{"formula": "orthorhombic antipolar ZrO2 (space group No. 61, Pbca) containing calcium on 3.12% of its cation sites and charge-balancing oxygen vacancies on 1.56% of its O sites", "case": "film constrained in plane to the (111) net of the polar phase, biaxially strained by 0%, own lowest-energy orientation, alloy modeled by one Zr31CaO63 SQS", "xc": "r2SCAN+rVV10", "effective coordination number around Ca": 6.0, "mean bond distance of Ca to its bonded neighbours [angstrom]": 2.309, "effective coordination number around Zr": 6.7, "mean bond distance of Zr to its bonded neighbours [angstrom]": 2.148, "effective coordination number around O": 3.4, "mean bond distance of O to its bonded neighbours [angstrom]": 2.149}
{"formula": "(La, Ga) co-substituted perovskite CaTiO3 (2 La on Ca sites and 2 Ga on Ti sites per 8 formula units)", "case": "one quasi-random cell, stress-free, space group Pm", "xc": "r2SCAN+rVV10", "remark": "not checked against measurements", "effective number of nearest neighbors around Ca": 7.7, "largest deviation of Ca from its ideal lattice site [angstrom]": 0.34, "average Ti–ligand bond length [angstrom]": 1.951, "shortest bond distance involving titanium [angstrom]": 1.876, "effective number of nearest neighbors around Ti": 5.9, "largest deviation of Ti from its ideal lattice site [angstrom]": 0.08}
{"formula": "Ca/Mo co-doped tetragonal HfO2 (P42/nmc) with 6.25% Ca and 6.25% Mo on the cation sites", "case": "zero pressure, one Hf28Ca2Mo2O64 SQS", "xc": "r2SCAN+rVV10", "remark": "the tetragonal cell is distorted, and is tetragonal only on average", "effective coordination number around Ca": 7.5, "mean bond distance of Ca to its bonded neighbours [angstrom]": 2.349, "effective coordination number around Hf": 6.6, "mean bond distance of Hf to its bonded neighbours [angstrom]": 2.134, "effective coordination number around Mo": 4.3, "mean bond distance of Mo to its bonded neighbours [angstrom]": 1.822}
{"formula": "vacancy-compensated Ca-doped Pca2₁ HfO2, Ca on 6.25% of cation sites and vacancies on 3.12% of O sites", "case": "(111) epitaxial film, +2% biaxial strain, alloy modeled by one Hf30Ca2O62 SQS", "xc": "r2SCAN+rVV10", "effective coordination number around Ca": 5.9, "mean bond distance of Ca to its bonded neighbours [angstrom]": 2.322, "effective coordination number around Hf": 6.5, "mean bond distance of Hf to its bonded neighbours [angstrom]": 2.132, "effective coordination number around O": 3.3, "mean bond distance of O to its bonded neighbours [angstrom]": 2.138}
{"formula": "O-deficient, Ca-doped monoclinic HfO2 (P21/c), 3.12% of cation sites holding Ca and 1.56% of O sites empty for charge neutrality", "case": "zero pressure, one Hf31CaO63 SQS", "xc": "r2SCAN+rVV10", "effective coordination number around Ca": 5.9, "mean bond distance of Ca to its bonded neighbours [angstrom]": 2.264, "effective coordination number around Hf": 6.6, "mean bond distance of Hf to its bonded neighbours [angstrom]": 2.123, "effective coordination number around O": 3.4, "mean bond distance of O to its bonded neighbours [angstrom]": 2.127}
{"formula": "P21/c-phase ZrO2 doped with calcium (3.12% of cations), with oxygen vacancies on 1.56% of oxygen sites for charge compensation and on another 3.12% without compensation", "case": "zero pressure, one Zr31CaO61 SQS", "xc": "r2SCAN+rVV10", "remark": "only r2SCAN+rVV10 found the lowest electronic state", "effective coordination number around Ca": 5.0, "mean bond distance of Ca to its bonded neighbours [angstrom]": 2.287, "effective coordination number around Zr": 6.5, "mean bond distance of Zr to its bonded neighbours [angstrom]": 2.138, "effective coordination number around O": 3.4, "mean bond distance of O to its bonded neighbours [angstrom]": 2.141}
{"formula": "perovskite SrTiO3 with 4 Ca for Sr in 8 formula units", "case": "one quasi-random cell, (111) film at 0% biaxial strain, space group P1", "xc": "r2SCAN+rVV10", "remark": "not checked against measurements", "effective number of nearest neighbors around Ca": 8.2, "largest deviation of Ca from its ideal lattice site [angstrom]": 0.47, "average Ti–ligand bond length [angstrom]": 1.941, "shortest bond distance involving titanium [angstrom]": 1.823, "effective number of nearest neighbors around Ti": 5.6, "largest deviation of Ti from its ideal lattice site [angstrom]": 0.17}
{"formula": "vacancy-compensated Ca-doped Pca2₁ HfO2, Ca on 3.12% of cation sites and vacancies on 1.56% of O sites", "case": "(001) epitaxial film, -2% biaxial strain, alloy modeled by one Hf31CaO63 SQS", "xc": "r2SCAN+rVV10", "effective coordination number around Ca": 5.9, "mean bond distance of Ca to its bonded neighbours [angstrom]": 2.270, "effective coordination number around Hf": 6.7, "mean bond distance of Hf to its bonded neighbours [angstrom]": 2.112, "effective coordination number around O": 3.4, "mean bond distance of O to its bonded neighbours [angstrom]": 2.113}